First-principles data

ZnInAlS4 (I-4), +3% biaxial strain in the (100) plane by PBEsol -> volume 23 Å³/atom